DFT results

Formula, Space group, Case, Functional, Result
Al3Sc, Pm-3m, Cr on Al's site at the coherent twin boundary on (111), DFT-r2SCAN, QTAIM charge of Cr in the site adjacent to the fault plane -0.21 e; shortest interatomic distance from Cr at the site adjacent to the fault plane (closest site) 2.776 Å; Bader charge on Cr in the bulk-like region far from the fault -0.16 e; nearest-neighbor distance of Cr far from the fault 2.84 Å; V_rel (far from the fault) 2.2 Å3
one Cr atom on a substrate-free 1T-ZrS2 single layer with an isolated S vacancy in the upper atomic plane of S, -, where it lands from below, r²SCAN+rVV10, net Bader charge of Cr 0.91 e; nearest-neighbor Cr–S distance 2.27 Å; nearest-neighbor Cr–Zr distance 3.08 Å